Simulation summary

1. FeCo<sub>2</sub>Si<sub>6</sub> (P-3m1): SevenNet-l3i5 (machine-learned potential) C<sub>44</sub> 21.35 GPa, ν (Hill average) 0.439, longitudinal wave velocity of the polycrystalline aggregate 6.605 km/s, speed of sound (shear waves, polycrystal) 2.182 km/s, θ<sub>D</sub> from elastic constants 315.2 K
2. CdZrCSe (P3m1): PET-OMAD-S+D3(BJ) (machine-learned potential) C<sub>44</sub> 12.20 GPa, ν (Hill average) 0.369, longitudinal wave velocity of the polycrystalline aggregate 3.599 km/s, speed of sound (shear waves, polycrystal) 1.641 km/s, θ<sub>D</sub> from elastic constants 199.3 K
3. Al<sub>2</sub>BAs<sub>3</sub> (P3m1), on the lattice of Ga2BAs3: CHGNet 0.3.0 (machine-learned potential) C<sub>44</sub> 13.81 GPa, ν (Hill average) 0.432, longitudinal wave velocity of the polycrystalline aggregate 4.470 km/s, speed of sound (shear waves, polycrystal) 1.546 km/s, θ<sub>D</sub> from elastic constants 193.1 K
4. In<sub>2</sub>Ga<sub>3</sub>AlN<sub>6</sub> (P3m1): SevenNet-l3i5 (machine-learned potential) C<sub>44</sub> 58.45 GPa, ν (Hill average) 0.298, theoretical Vickers hardness (H<sub>v</sub>, empirical model) 10.79 GPa, longitudinal wave velocity of the polycrystalline aggregate 6.501 km/s, speed of sound (shear waves, polycrystal) 3.490 km/s, θ<sub>D</sub> from elastic constants 493.9 K